When the intermediate of the AlCl₂(H₂O)-NHAl(OH)₂(H₂O) + F⁻ reaction (Al–N cleavage, aqueous, AlN cluster model) (3 further explicit waters, etchant at 1 mol/L, a path on which the metal first binds the new group; at this point: with the bond whole and a new group other than water on the metal) is calculated with B3LYP-D4/C-PCM, the Al-N distance (bond to the leaving group) is 1.998 Å, the Al-F distance (new bond) is 1.753 Å and the angle between the new bond and the bond to the leaving group is 177 degrees.
We ran B3LYP-D4/C-PCM on the hydrolysis TS of the Al-N bond in the AlN cluster model AlCl₂(H₂O)-NH₂, solvated in water (3 further explicit waters, in pure water, hydrolysis; at this point: Al-N breaks) and found that its Al-N distance (bond to the leaving group) is 2.951 Å and its magnitude of the imaginary frequency is 166 cm-1.
We ran B3LYP-D4/C-PCM on the OH⁻ cleavage TS of the Al-N bond of the AlN cluster model Al(OH)F(H₂O)-NHAl(OH)₂(H₂O) in aqueous solution (3 further explicit waters, etchant at 1 mol/L, hydrolysis; at this point: Al-N breaks) and found that its Al-N distance (bond to the leaving group) is 2.929 Å and its magnitude of the imaginary frequency is 94 cm-1.